According to r²SCAN+rVV10, one NH3 molecule in GeS2 in non-crystalline form (at rest in the lowest-energy site of one cell, centered 2.07 Å from the nearest atom of the pristine glass, shortest contact N–Ge 1.98 Å) (remark: a learned potential made the glass; bonds of the glass change) has an ω_harm of the guest (highest mode, fixed host) of 3400 cm^-1, a 2nd largest harmonic wavenumber of the guest species with the host immobilized of 3170 cm^-1, a 3rd highest guest harmonic frequency in the frozen-host approximation of 3080 cm^-1, a 4th highest guest harmonic frequency in the frozen-host approximation of 1580 cm^-1, a 5th highest guest harmonic frequency in the frozen-host approximation of 1540 cm^-1 and a 6th highest guest harmonic frequency in the frozen-host approximation of 1300 cm^-1.
According to r²SCAN+rVV10, one HF molecule in amorphous SiOₓ with x = 1.5 (modelled as Si44O66) (at one cell's lowest site, centred 2.51 Å from the nearest atom of the undisturbed glass, closest contact H to O 1.59 Å, at rest) (remark: the glass is a bond-switching model) has an ω_harm of the guest (highest mode, fixed host) of 3260 cm^-1, a 2nd largest harmonic wavenumber of the guest species with the host immobilized of 850 cm^-1, a 3rd highest guest harmonic frequency in the frozen-host approximation of 760 cm^-1, a 4th highest guest harmonic frequency in the frozen-host approximation of 210 cm^-1, a 5th highest guest harmonic frequency in the frozen-host approximation of 160 cm^-1 and a 6th highest guest harmonic frequency in the frozen-host approximation of 140 cm^-1.
According to r²SCAN+rVV10, one Ne atom in GeSe2 in non-crystalline form (at rest in the lowest-energy site of one cell, centered 3.58 Å from the nearest atom of the pristine glass, shortest contact Ne–Se 3.58 Å) (remark: a learned potential made the glass) has an ω_harm of the guest (highest mode, fixed host) of 50 cm^-1, a 2nd largest harmonic wavenumber of the guest species with the host immobilized of 50 cm^-1 and a 3rd highest guest harmonic frequency in the frozen-host approximation of 40 cm^-1.
According to r²SCAN+rVV10, one H2O molecule in amorphous MgSiO3 (at one cell's bottleneck, in a ring of 1 Mg, 4 Si and 5 O atoms, centred 1.8 Å from the nearest atom of the undisturbed glass, closest contact H to O 1.57 Å, at the transition state) (remark: a learned potential made the glass; bonds of the glass change; for the intact gas, which may also react with the glass; a lower path may be missing) has a 7th highest guest harmonic frequency in the frozen-host approximation of 490 cm^-1 and a 8th highest guest harmonic frequency in the frozen-host approximation of 420 cm^-1.
According to r²SCAN+rVV10, one He atom in Sc2O3 in non-crystalline form (at one cell's bottleneck, in a ring of 5 Sc and 5 O atoms, centred 1.62 Å from the nearest atom of the undisturbed glass, closest contact He to O 2.03 Å, at the transition state) (remark: a learned potential made the glass; bonds of the glass change) has an ω_harm of the guest (highest mode, fixed host) of 720 cm^-1 and a 2nd largest harmonic wavenumber of the guest species with the host immobilized of 580 cm^-1.
At the r²SCAN+rVV10 level, one H2 molecule in CaMgSi2O6 in non-crystalline form (at one cell's bottleneck, in a ring of 1 Mg, 4 Si and 5 O atoms, centred 1.88 Å from the nearest atom of the undisturbed glass, closest contact H to Mg 1.98 Å, at the transition state) (remark: a learned potential made the glass; bonds of the glass change; a lower path may be missing) shows an ω_harm of the guest (highest mode, fixed host) of 4340 cm^-1, a 2nd largest harmonic wavenumber of the guest species with the host immobilized of 1060 cm^-1, a 3rd highest guest harmonic frequency in the frozen-host approximation of 1010 cm^-1, a 4th highest guest harmonic frequency in the frozen-host approximation of 840 cm^-1 and a 5th highest guest harmonic frequency in the frozen-host approximation of 660 cm^-1.